Calculated properties

crystal	space group	system	method	remark	result
Ga$_6$Te$_3$SeS$_2$	-	atomically thin sheet	HSE06@PBE	doubtful	conduction band minimum below the vacuum level 3.81 eV
Hf3C2N	I4/mmm	(001) surface, 6.9 Å film	LDA (VWN)	-	density of states within about 0.2 eV of the Fermi energy 0.214 states/eV per atom
TaMo$_2$SnSe$_3$S$_5$	P3m1, no. 156	-	DFT-LDA	-	enthalpy of formation -0.71 eV/atom
ordered GeS$_{0.5}$Se$_{1.5}$	C2, no. 5	P on the Se site (site 1 of 2), +2% biaxial strain in the (100) plane ({001} in the parent tetragonal cell), 1/18 doping	HSE06@PBE	-	calculated electronic gap between occupied and empty levels 1.446 eV; total spin magnetic moment of the cell 1 Bohr magnetons; maximum local spin moment 0.283 Bohr magnetons